compound; case; method; remark; result
amorphous In-Zn oxide (In:Zn = 5:1); "In atom (with a share of the trapped electrons; neighbours O at 2.09, 2.22, 2.25, 2.37 and 2.40 Å; nearest metal In at 2.89 Å; 3.95 Å from the defect) at interstitial H (charge -1; as a hydroxyl; nearest metals In at 2.5 Å, In at 2.5 Å, In at 2.6 Å, In at 2.9 Å and In at 2.9 Å)"; r2SCAN; "such values missed their lab check, which had only other elements; a learned potential made the glass; the structure isn't a minimum in HSE06; it may ionize in a larger cell; metals trap two of the electrons, and in HSE06 such forms are almost never as stable as charge +1; includes a lasting rearrangement of the glass"; "quadrupole coupling C_Q of ¹¹⁵In -258 MHz; field-gradient asymmetry η 0.73"
a-In–Ga–Zn–O with cation ratio In:Ga:Zn = 5:1:3; "In atom (bonded to 5 O; 2.54 Å from the defect) at interstitial H (charge +1; as a hydroxyl; nearest metals Ga at 2.3 Å, In at 2.5 Å, Ga at 2.8 Å, In at 2.9 Å and Zn at 3.0 Å)"; r2SCAN; "such values missed their lab check, which had only other elements; a learned potential made the glass; includes a lasting rearrangement of the glass"; "quadrupole coupling C_Q of ¹¹⁵In 209 MHz; field-gradient asymmetry η 0.76"
In-Ga-O in the amorphous phase (In:Ga at. ratio 1:1); "In atom (bonded to 5 O; to 6 O without the defect; 3.82 Å from the defect) at an O vacancy holding one H (charge +1; as H on metal; the missing O was bonded to 3 In and 1 Ga; nearest metals In at 2.0 Å, In at 2.1 Å, Ga at 2.4 Å, In at 2.6 Å and In at 3.8 Å)"; LAK on r²SCAN geometries; "such values missed their lab check, which had only other elements; a learned potential made the glass"; quadrupole coupling C_Q of ¹¹⁵In 348 MHz
amorphous In-Ga-Zn oxide (In:Ga:Zn = 1:2:1); "In atom (bonded to 6 O; 3.52 Å from the defect) at an O vacancy with one H 3.9 Å away (charge -1; as H on metal; the missing O was bonded to 1 In, 2 Ga and 1 Zn; the metals nearest to the vacant site are Ga at 1.8 Å, In at 2.0 Å, In at 2.2 Å, Zn at 2.5 Å and In at 3.2 Å)"; r2SCAN; "such values missed their lab check, which had only other elements; a learned potential made the glass; the structure isn't a minimum in HSE06; metals trap two of the electrons, and in HSE06 such forms are almost never as stable as charge +1"; "quadrupole coupling C_Q of ¹¹⁵In -410 MHz; field-gradient asymmetry η 0.59"
In2O3 in the amorphous state; "In atom (bonded to 5 O; 3.30 Å from the defect) at interstitial H (charge -1; as H on metal; nearest metals In at 1.9 Å, In at 2.0 Å, In at 2.8 Å, In at 3.0 Å and In at 3.3 Å)"; LAK on r²SCAN geometries; "such values missed their lab check, which had only other elements; a learned potential made the glass; usually not the lowest form at this charge"; quadrupole coupling C_Q of ¹¹⁵In 200 MHz
a-In–Ga–Zn–O with cation ratio In:Ga:Zn = 4:1:1; "In atom (bonded to 5 O and 1 H; to 6 O without the defect; 2.40 Å from the defect) at an O vacancy holding one H (charge +1; as H on metal; the missing O was bonded to 2 In and 1 Ga; nearest metals Ga at 1.7 Å, In at 2.4 Å, In at 2.6 Å, In at 3.3 Å and In at 3.6 Å)"; HSE06 on r²SCAN geometries; "such values missed their lab check, which had only other elements; a learned potential made the glass"; quadrupole coupling C_Q of ¹¹⁵In 320 MHz
In-Zn-O in the amorphous phase (In:Zn at. ratio 1:1); In atom (bonded to 5 O at 2.03 to 2.18 Å), defect-free, quenched sample 5; r²SCAN with semicore states; "such values missed their lab check, which had only other elements; a learned potential made the glass"; quadrupole coupling C_Q of ¹¹⁵In -176 MHz
a-In–Ga–Zn–O with cation ratio In:Ga:Zn = 2:1:3; "In atom (neighbours O at 2.02, 2.03, 2.18, 2.22 and 2.28 Å; nearest metal In at 3.23 Å; 2.66 Å from the defect) at interstitial H (charge +1; as a hydroxyl; nearest metals Zn at 2.4 Å, In at 2.7 Å, In at 2.7 Å, Zn at 2.9 Å and Zn at 3.0 Å)"; r2SCAN; "such values missed their lab check, which had only other elements; a learned potential made the glass; the sign means little, as η is near 1"; "quadrupole coupling C_Q of ¹¹⁵In -236 MHz; field-gradient asymmetry η 0.93"
a-In–Ga–Zn–O with cation ratio In:Ga:Zn = 3:1:1; "In atom (bonded to 5 O; 2.70 Å from the defect) at interstitial H (charge +1; as a hydroxyl; nearest metals In at 2.6 Å, Ga at 2.7 Å, In at 2.7 Å, In at 2.8 Å and In at 2.8 Å)"; LAK on r²SCAN geometries; "such values missed their lab check, which had only other elements; a learned potential made the glass"; quadrupole coupling C_Q of ¹¹⁵In 200 MHz
In-Zn-O in the amorphous phase (In:Zn at. ratio 2:1); "In atom (with a share of the trapped electrons; neighbours O at 2.07, 2.11 and 2.15 Å; nearest metal In at 2.94 Å; 3.76 Å from the defect) at an O vacancy holding one H (charge -1; as H on metal; the missing O was bonded to 3 In and 1 Zn; nearest metals In at 1.8 Å, In at 2.3 Å, Zn at 2.7 Å, In at 3.7 Å and In at 3.8 Å)"; LAK on r²SCAN geometries; "such values missed their lab check, which had only other elements; a learned potential made the glass; it may ionize in a larger cell; metals trap two of the electrons, and in HSE06 such forms are almost never as stable as charge +1"; "quadrupole coupling C_Q of ¹¹⁵In -201 MHz; field-gradient asymmetry η 0.71"
amorphous In-Ga-Zn oxide (In:Ga:Zn = 5:1:6); "In atom (bonded to 5 O; 3.31 Å from the defect) at an O vacancy holding two H (charge 0; as two H on metals; the missing O was bonded to 1 In and 2 Zn; nearest metals Zn at 1.9 Å, In at 2.1 Å, Zn at 2.1 Å, Zn at 2.8 Å and Zn at 3.0 Å)"; r2SCAN; "such values missed their lab check, which had only other elements; a learned potential made the glass; includes a lasting rearrangement of the glass"; "quadrupole coupling C_Q of ¹¹⁵In 102 MHz; field-gradient asymmetry η 0.82"
In-Zn-O in the amorphous phase (In:Zn at. ratio 1:5); "In atom (bonded to 4 O; to 5 O without the defect; 2.63 Å from the defect) at an O vacancy (charge 0; the missing O was bonded to 1 In and 3 Zn; nearest metals Zn at 1.3 Å, Zn at 1.5 Å, Zn at 2.1 Å, In at 2.6 Å and In at 3.4 Å)"; r2SCAN; "such values missed their lab check, which had only other elements; a learned potential made the glass; includes a lasting rearrangement of the glass; the sign means little, as η is near 1"; "quadrupole coupling C_Q of ¹¹⁵In -250 MHz; field-gradient asymmetry η 0.94"